Computed values

| Formula | Space group | Case | Functional | Remark | Result |
|---|---|---|---|---|---|
| interstitial H in amorphous Ga-Zn oxide (Ga:Zn = 1:5) | - | - | DD-PBE0 | a learned potential made the glass; not checked against measurements; some of its traps are shallow in r2SCAN, and may ionise in a larger cell | inter-sample standard deviation of the +1/-1 thermodynamic charge transition level, between the lowest-energy sites of each charge state 0.14 eV |
| the gas-phase dissociation InH2(SiMe3) → InH2 + SiMe3 | - | - | PBE0-D3(BJ)//ωB97X-D3(BJ) | not checked against measurements | bond dissociation energy D_0 2.58 eV |
| amorphous In-Ga-Zn oxide (In:Ga:Zn = 5:1:6) | - | O atom (bonded to 1 In and 3 Zn; to 3 Zn without the defect; 2.62 Å from the defect) at interstitial H (charge -1; as H on metal; nearest metals Zn at 1.7 Å, In at 2.0 Å, In at 2.6 Å, Zn at 3.0 Å and Ga at 3.1 Å) | HSE06 on r2SCAN geometries | such values missed their lab check; a learned potential made the glass; usually not the lowest form at this charge | C_Q(¹⁷O) -1.60 MHz |
| two-atom system of uncharged Cl and Ag in free space | - | most stable electronic state found within the spin-unrestricted approach | scalar-relativistic r2SCAN | - | N<sub>α</sub> − N<sub>β</sub> at R = 0.6 Å 0.00; N<sub>α</sub> − N<sub>β</sub> at R = 0.7 Å 0.00; N<sub>α</sub> − N<sub>β</sub> at R = 0.8 Å 0.00; N<sub>α</sub> − N<sub>β</sub> at R = 0.9 Å 0.00; N<sub>α</sub> − N<sub>β</sub> at R = 1 Å 0.00; N<sub>α</sub> − N<sub>β</sub> at R = 1.1 Å 0.00 |
| amorphous Si2N2O with 1.7 NH2, 3.4 OH and 3.4 NH per nm² | - | surface Si atom (bonded to O and 3 N; 3.4 Å below the surface's top heavy atom; one of 3 alike) | HSE06 ΔSCF on r2SCAN+rVV10 geometries | its lab check passed, but had no case like this; one small patch, and a learned potential made the glass; the surface is metastable, as it has a lower form | Si 2p3/2 ionization potential (IP, relative to vacuum, aligned to one experimental line) 106.59 eV; E<sub>B</sub>(Si 2p3/2) − E<sub>B</sub>(substrate Si 2p3/2) -0.12 eV |
| OH-terminated amorphous Al<sub>2</sub>O<sub>3</sub> (7.2 OH nm⁻²) | - | full inhibitor layer of pivalic acid (bound by tBuCOOH + OH* → C5H9O2* + H2O), lateral cell area 1.11 nm², 3.6 molecules per square nanometre | ωB97M-V//r2SCAN+rVV10 | r2SCAN+rVV10 missed its lab check on layers' densities and losses; one patch of a glass that a learned potential made; the slab has a lower form | mean reaction energy per molecule -0.67 eV; reaction energy for returning the most weakly bound molecule to the layer -0.36 eV |
| 3C-SiC (F-43m) with Sn on 3.7% of the C sites (1.8×10²¹ cm⁻³) | - | periodic array of neutral dopants, at the undoped r2SCAN lattice, no spin-orbit coupling | DFT-r2SCAN | not checked against measurements | electron–dopant scattering potential (rms matrix element × cell volume) for states 0.96 Å⁻¹ apart and 0.89 eV from the band edge 100 eV Å³ |
| zinc-blende InP | F-43m | Al on In's site, neutral, 1e20 defects/cm³ | PBEsol (partly with r2SCAN force constants) + T-matrix and Boltzmann transport | the same calculation in r2SCAN missed its lab check | κ<sub>lat</sub> at 300 K with the defects modeled as pure mass disorder 30.3 W/mK; phonon thermal conductivity at 300 K with defect-induced force-constant changes but no mass difference 40.8 W/mK |
| HfO2 | Pca21 | interstitial K | r2SCAN with HSE06 band edges + a polaron self-interaction correction | the carriers may be the host's own; a lower state may be missing | ZPL (h⁺ capture at q = 0) 4.64 eV; reorganisation energy λ for hole capture by a centre of charge 0 1.21 eV; average vibrational quantum for hole capture by a center of charge 0 56 meV; lower limit of the Huang-Rhys parameter for hole capture at q = 0 21.5; classical activation energy for non-radiative capture of a hole by the defect with charge 0 2.45 eV; full width at half maximum of the emission band at 300 K for hole capture at charge 0 0.69 eV |
| TaBr<sub>2</sub>(ads) on nitrogen-terminated ε-TaN(10-11) | - | - | r2SCAN+rVV10//rev-vdW-DF2 | the same calculation in rev-vdW-DF2 missed its lab check | formation energy (reference species: Ta(s), HBr(g), H<sub>2</sub>(g)) -3.93 eV |
| zinc-blende BAs | - | V<sub>B</sub> defect, most favourable atomic arrangement for each defect charge | DFT-HSE06 | the spin is unsure; not checked against measurements | formation energy change ΔE<sub>form</sub> at the VBM for defect charge -1 and a -1.5% hydrostatic change in cell volume -30 meV; formation energy change ΔE<sub>form</sub> at the VBM for defect charge -1 and a +1.5% hydrostatic change in cell volume 19 meV; change in defect formation energy at -2% biaxial strain in the (001) plane, most favorable orientation, charge state -1, Fermi level at the VBM -418 meV; change in defect formation energy at +2% biaxial strain in the (001) plane, most favorable orientation, charge state -1, Fermi level at the VBM -278 meV; change in defect formation energy at -1% strain under uniaxial stress along [110] for charge state -1, most favorable orientation, Fermi level at the VBM -138 meV; change in defect formation energy at +1% strain under uniaxial stress along [110] for charge state -1, most favorable orientation, Fermi level at the VBM -79 meV |
| RuAl(110), terrace coverage 1.0 Cl/nm² | - | etch step *Al + *Cl → AlCl(g) (the Al is an adatom, and takes Cl from the terrace), 1.00 nm² surface cell | transition-state theory on rev-vdW-DF2//r2SCAN+rVV10 | not checked against measurements; its electronic state is in doubt; r2SCAN+rVV10's magnetism here may be an artefact; the products lie above the transition state | log10(k [s⁻¹]) of the activated step at 25 °C 6.0; log10(k [s⁻¹]) of the activated step at 250 °C 9.1; log10(k [s⁻¹]) of the activated step at 600 °C 10.7 |